Simulation summary

Calculations on the (11-20) surface of PtPdNi2 (R3m) (8.0 Å film) with HSE06 yield a work function of 4.5 eV. Calculations on the (100) surface of CuZrP2 (P4/nmm) (5.3 Å film) with PBEsol yield a work function of 4.6 eV. With HSE06, we obtain for the (001) surface of Au2Ag (I4/mmm) (6.1 Å film) a work function of 4.9 eV. With HSE06, we obtain for the (100) surface of Nb3WMo2 (Cmmm) (4.5 Å film) (remark: doubtful: the cells may differ in a second way, such as a distortion that only some of them made, so their differences needn't come from the stated change) a work function of 4.4 eV. With HSE06, we obtain for the (001) surface of CuSn2 (Pnma) (5.9 Å film) a work function of 4.4 eV. Calculations on the (10-10) surface of Sc3Cu3SiGe2 (P-62m) (22.2 Å film) with PBEsol yield a work function of 3.2 eV. With TPSS, we obtain for the (001) surface of IrPTe (P21/c) (9.1 Å film) a work function of 4.6 eV. With GAM, we obtain for a (100) film of V3C (about 8 Å thick, with W for the outermost V) a work function of 4.6 eV. Calculations on the (100) surface of LaRh2B2N (I4/mmm) (5.8 Å film) with MS0 yield a work function of 3.8 eV. With PBEsol, we obtain for the (110) surface of Mn2CoZn (P4mm) (8.0 Å film) (remark: doubtful) a work function of 4.8 eV. Calculations on a sheet of MoReS3Te (Pmn21) (1 layer) with vdW-DF-cx (remark: doubtful) yield a work function of 4.6 eV. With PBEsol, we obtain for the (110) surface of Heusler HfNi2Ga (6.4 Å film) a work function of 4.0 eV. Calculations on the (11-20) surface of SrPdP (P63/mmc) (4.1 Å film) with r2SCAN yield a work function of 3.1 eV. Calculations on the (100) surface of Ti2Pt (I4/mmm) (11.0 Å film) with rev-vdW-DF2 yield a work function of 3.9 eV. Calculations on a film, in (10-11) orientation, of Fe3Ga2 (about 8 Å thick, with Cu for the outermost Fe) with r2SCAN (remark: doubtful) yield a work function of 4.6 eV. With v2-sregTM, we obtain for the (10-10) surface of CaC6 (R-3m) (3.7 Å film) a work function of 4.6 eV.